Computed values

- hexagonal intermetallic La₅Bi₃ (space group P6₃/mcm): PBE density of states within about 0.4 eV of the Fermi level 1.038 states/eV per atom
- BaTiTe3 (space group P63/mmc): PBE density of states within about 0.4 eV of the Fermi level 0.491 states/eV per atom
- NbPt2Se6 (space group P-3m1): GFN1-xTB (tight binding) density of states within about 0.4 eV of the Fermi level 0.914 states/eV per atom
- monoclinic platinum palladium silicide (Pt₃PdSi₄) (space group Pm), Au_{Pt} defect (site 2 of 3), substituted fraction x = 1/12: vdW-DF density of states within about 0.4 eV of the Fermi level 0.266 states/eV per atom
- rhombohedral platinum telluride (PtTe) (space group R3̄m), Oᵢ⁰ defect, periodic cell with 28 atoms: PBEsol density of states within about 0.4 eV of the Fermi level 0.433 states/eV per atom
- trigonal platinum ditelluride (space group P3̄m1): optB88-vdW (remark: doubtful: the average over energy may be far from the value at the Fermi level itself, and can even change the other way) density of states within about 0.4 eV of the Fermi level 0.373 states/eV per atom
- trigonal titanium platinum selenide (TiPt₂Se₆) (space group P3̄m1), V_{Pt}⁰ defect, periodic cell with 36 atoms: optB88-vdW density of states within about 0.4 eV of the Fermi level 0.408 states/eV per atom
- trigonal Ge₃C (space group P3m1), V_{Ge}⁰ defect (next to 3 C), periodic cell with 36 atoms: PBE density of states within about 0.4 eV of the Fermi level 0.199 states/eV per atom
- HfTiN2 (space group P2/m): WC density of states within about 0.4 eV of the Fermi level 0.407 states/eV per atom
- monoclinic ordered Ga₀.₂₅Al₀.₇₅ (space group C2/m), B_{Ga} defect, substituted fraction x = 1/9: PBE density of states within about 0.4 eV of the Fermi level 0.385 states/eV per atom
- LaCoCuSi2 (space group I-4m2), Mn substituting for Co, 1 in 5: PBEsol density of states within about 0.4 eV of the Fermi level 0.701 states/eV per atom, spin polarisation near the Fermi level -22.22 %, net spin moment of the cell 6.116 μB, largest spin moment on one atom 2.998 μB
- monoclinic ruthenium iridium nickel silicide (Ru₂IrNiSi₈) (space group P2/m): LDA density of states within about 0.4 eV of the Fermi level 0.423 states/eV per atom
- monoclinic ordered W₀.₈Mo₀.₂C (space group Cm), V_{C}⁰ defect (site 5 of 5), periodic cell with 30 atoms: vdW-DF-C09 density of states within about 0.4 eV of the Fermi level 0.253 states/eV per atom
- cubic intermetallic NiTi₂ (space group Fm3̄m), Pt_{Ni} defect, substituted fraction x = 1/8: SCAN density of states within about 0.4 eV of the Fermi level 1.180 states/eV per atom, spin polarisation near the Fermi level 22.98 %, net spin moment of the cell 9.464 μB, largest spin moment on one atom 0.617 μB
- C15 ZrMo₂: LDA density of states within about 0.4 eV of the Fermi level 0.635 states/eV per atom
- orthorhombic titanium vanadium oxide (TiVO₄) (space group Pnc2): AM05 density of states within about 0.4 eV of the Fermi level 0.434 states/eV per atom, spin polarisation near the Fermi level 91.06 %, largest spin moment on one atom 0.749 μB